When tetragonal Ga$_5$PAs$_4$ (I$\bar{4}$m2) is calculated with DFT-PBEsol, the heat of formation is -0.3 eV atom⁻¹.
When cubic BaEu$_3$O$_4$ (Pm$\bar{3}$m) is calculated with MACE-MPA-0 (machine-learned potential), the mean atomic volume is 18 Å³ per atom.
When trigonal Ga$_4$TeSe$_3$ (P3m1) (+1% strain along the [0001] axis, no transverse cell relaxation) is calculated with HSE06@PBE, the calculated E$_g$^dir is 1.162 eV.
We ran RPBE+D3 on tetragonal MgHgI$_4$ (P$\bar{4}$m2) ((001) in-plane biaxial strain of +1.5%) and found that its mean atomic volume is 43 Å³ per atom.
When Hf2Nb3N5 (R-3m) (at 20 GPa) is calculated with LAK, the calculated E$_g$ is 0.0 eV.
We ran DFT-PBEsol on Mn2STe (Pm) (+1.5% uniaxial strain along [100], other dimensions held) and found that its ⟨d$_{NN}$⟩ is 2.377 angstrom, its minimum first-shell distance around Mn is 2.274 angstrom and its maximum first-shell Mn–neighbour separation r$_{max}$ is 2.341 angstrom.
When In2Al3Sb5 (R3m) is calculated with DFT-PBE, the mean atomic volume is 33 Å³ per atom.
When trigonal Al$_3$PAsSb (P3m1) ((0001) plane strained biaxially by -4.5%, remaining dimensions unchanged) is calculated with PET-MAD-S 1.6 (machine-learned potential), the energy difference ΔE with respect to the unstrained lattice is 51.76 meV per atom and the mean in-plane normal stress in the tension-positive convention is -8.395 GPa.
We ran revPBE+D3(BJ) on SiAl6 (C2/m) (on the lattice of GaAl6) and found that its calculated E$_g$ is 0.0 eV.
We ran DFT-PBE on tetragonal CuMnAs and found that its mean atomic volume is 15 Å³ per atom.
We ran DFT (LDA) on MgZnO2 (Cm) and found that its calculated E$_g$ is 2.0 eV. As measured, Mg0.5Zn0.5O (alloy) has a band gap of 4.5 eV (film, metastable solid solution).
When triclinic TiGeSi$_2$N$_4$O$_2$ (P1) (-2.4% axial strain in the [010] direction) is calculated with DFT-PBEsol, the calculated E$_g$^dir is 2.769 eV.
When Pd₂RuPtSi₈ (Pmm2) is calculated with revPBE (remark: doubtful: it includes the strain energy of another functional's geometry), the heat of formation is -0.3 eV atom⁻¹.
We ran DFT-r2SCAN on a two-dimensional (2D) nanosheet of zirconium disulfide (remark: without LO-TO splitting) and found that its top zone-centre optical mode is 347 cm^-1.
When Zn5S4Te (I-4m2) is calculated with DFT (LDA), the mean atomic volume is 20 Å³ per atom.
When hexagonal Na$_2$OsSe$_4$ (P$\bar{6}$2m) is calculated with DFT-PBE, the unit cell dimension a is 13.21 angstrom, the c is 3.090 angstrom, the density is 5.886 g cm⁻³ and the ⟨d$_{NN}$⟩ is 2.646 angstrom.
We ran PBE+D3(BJ) on monoclinic Ge$_3$SiO$_8$ (P2/m) ((010) in-plane biaxial strain of +0.8%) and found that its hole effective mass (harmonic mean over directions) is 1.313 mₑ.
We ran DFT-PBE on Sc3In2N5 (R-3m) (remark: doubtful: it includes the strain energy of another functional's geometry) and found that its heat of formation is -1.0 eV atom⁻¹.
We ran DFT-PBEsol on BaSr2Zr3O9 (P4/mmm) and found that its hole effective mass (harmonic mean over directions) is 1.292 mₑ.
We ran DFT-PBE on tetragonal SrCaFe$_2$O$_6$ (P4/mmm) ((100) in-plane biaxial strain of -3%) (remark: doubtful) and found that its energy difference ΔE with respect to the unstrained lattice is 15.64 meV per atom.
When orthorhombic MgZr$_2$TiBi$_2$ (Immm) is calculated with MACE-MPA-0 (machine-learned potential) (remark: doubtful: it relaxed to a cell whose proportions differ from the given one's by over 8%), the mean atomic volume is 23 Å³ per atom.
We ran r2SCAN+rVV10 on hexagonal TaSSe (P$\bar{6}$m2) (remark: doubtful: it includes the strain energy of another functional's geometry) and found that its heat of formation is -1.1 eV atom⁻¹.
We ran DFT (LDA) on trigonal GaAlNP (P3m1) ((0001) in-plane biaxial strain of -3%) and found that its unit cell dimension a is 3.351 angstrom, its c is 11.55 angstrom, its density is 4.188 g cm⁻³, its ⟨d$_{NN}$⟩ is 2.035 angstrom, its minimum first-shell distance around Ga is 1.956 angstrom and its maximum first-shell Ga–neighbour separation r$_{max}$ is 2.294 angstrom.
We ran DFT-PBEsol on cubic LaAlO3 (Pm-3m) (+1.6% biaxial strain in the (001) plane) and found that its density is 6.488 g cm⁻³, its ⟨d$_{NN}$⟩ is 2.047 angstrom, its minimum first-shell distance around O is 1.865 angstrom, its maximum first-shell O–neighbour separation r$_{max}$ is 1.916 angstrom and its ε$_⊥$ (normal to the (001) plane) is -1.111 %. As measured, unstrained LaAlO3 (pseudocubic perovskite, R-3c) has a density of 6.51 g/cm³ (single crystal, 298 K).